{"formula": "hydroxylated monoclinic ZrO2(001) with 7.5×10¹⁴ cm⁻² bridging OH groups", "case": "reaction O-H* + AlCl3 → O-AlCl2* + HCl (first ligand exchange), 1.07 nm² surface cell", "xc": "transition-state theory on ωB97M-V//r2SCAN+rVV10", "remark": "r2SCAN+rVV10 missed its lab check on barriers; a higher saddle may lie on the way; a lower path may exist", "log10(k/s⁻¹) from the adsorbed state at 100 °C": 1.2, "log10(k/s⁻¹) from the adsorbed state at 200 °C": 3.9, "log10(k/s⁻¹) from the adsorbed state at 300 °C": 5.7, "log10(k/s⁻¹) from the adsorbed state at 400 °C": 7.0}
{"formula": "p(2×2)-O on Ru(0001) at a quarter monolayer in hcp hollows", "case": "band of the symmetric Ru-O stretch of O bonded to Mo and two Ru (one mode per cell) at the reacting site after the step MoO2Cl2 → MoO2Cl* + Cl*, cell area 1.0 nm²", "xc": "r2SCAN+rVV10", "remark": "such values missed their lab check in r2SCAN+rVV10; the product may have lower forms", "ω_harm [cm-1]": 435}